First-principles data

Compound; Symmetry; Case; Functional; Remark; Result
gas-phase dissociative electron attachment e⁻ + MoCl3(PMe3)2 → MoCl2(PMe3)2 + Cl⁻; -; -; ωB97M-V//ωB97X-D3(BJ); "not checked against measurements; a ground state's spin is unsure"; thermodynamic threshold energy at 0 K 0.01 eV
I2 on Si-terminated TaSi₂(10-12); -; -; detailed balance with unit sticking on rev-vdW-DF2; this method missed its lab check on binding energies; "log10 k_des (s⁻¹) at 200 °C 8.0; log10 k_des (s⁻¹) at 300 °C 9.2; log10 k_des (s⁻¹) at 400 °C 10.0"
pair of neutral Co and Te atoms in vacuum; -; most stable electronic state found, E = 0 for the dissociated atoms; scalar-relativistic Hartree-Fock; not checked against measurements; "interatomic potential at 1.3 Å 46.47 eV; interatomic potential at 1.4 Å 30.95 eV; interatomic potential at 1.5 Å 20.36 eV; interatomic potential at 1.6 Å 13.32 eV; interatomic potential at 1.8 Å 5.384 eV; interatomic potential at 2 Å 1.797 eV"
Ba2Bi3; Immm; r2SCAN structure, axes a < b < c; PBEsol + Boltzmann transport with a constant mean free path; "the same calculation in r2SCAN missed its lab check; without dispersion, so weakly bound layers or chains may lie too far apart; a component's sign depends on the scattering that is assumed; so anisotropic that a polycrystal's value can lie far from the mean"; "ordinary Hall effect (OHE) coefficient in a weak a-axis magnetic field at 295 K (negative for electrons) 3.66 ×10⁻¹⁰ m³/C; ordinary Hall effect (OHE) coefficient in a weak b-axis magnetic field at 295 K (negative for electrons) 25.5 ×10⁻¹⁰ m³/C; low-field ordinary Hall coefficient RH at 295 K for B ∥ c 7.12 ×10⁻¹⁰ m³/C; direction-averaged ordinary low-field Hall coefficient RH at 295 K (negative for electrons) 12.1 ×10⁻¹⁰ m³/C"
pair of neutral Ti and Zn atoms in vacuum; -; most stable electronic state found, E = 0 for the dissociated atoms; scalar-relativistic LDA; not checked against measurements; "interatomic potential at 0.2 Å 11957.2 eV; interatomic potential at 0.25 Å 7258.7 eV; interatomic potential at 0.3 Å 4679.0 eV; interatomic potential at 0.35 Å 3187.6 eV; interatomic potential at 0.4 Å 2272.1 eV; interatomic potential at 0.45 Å 1624.3 eV"
hafnium zirconate; P2₁; hydrogen substitutional on oxygen, ordered alloy, substitution at a 2a site surrounded by 2 zirconium, 1 hafnium and 1 oxygen atoms, on average 2.21 Å away; hybrid DFT (HSE06); "the carriers may be the host's own; the host's gap may be too narrow; this method missed its lab check"; "(+/-) thermodynamic transition level above the valence band edge 4.97 eV; (+/-) thermodynamic transition level below the conduction band edge 0.77 eV"
bare TiN(100); -; "reaction RuCp2 → C10H9Ru* + H* (by C-H scission, on the surface's metal atoms; RuCp2 = bis(cyclopentadienyl)ruthenium) at a full inhibitor layer of butanethiol (bound by BuSH → C4H9S* + ½ H2; 5.6 per nm²), 1.78 nm² cell"; r2SCAN+rVV10; "not checked against measurements; from a constrained structure, not a true saddle; the inhibitors move aside, over an unknown barrier; the reference layer relaxed to a lower form"; "energy of the transition state with respect to the separated reactants 5.53 eV; energy barrier with respect to the adsorbed state 5.99 eV; inhibitor-induced shift in transition-state energy (inhibited minus uninhibited surface, each at its best site) 4.79 eV"
the gas-phase dissociative electron attachment e⁻ + OsS2 → OsS⁻ + S; -; -; r2SCAN-D4//ωB97X-D3(BJ); not checked against measurements; thermodynamic threshold energy at 0 K 2.95 eV